First-principles data

r2SCAN+rVV10 run on NbHS₂ [#194] finished: magnetization M = 0.00 Bohr magnetons per atom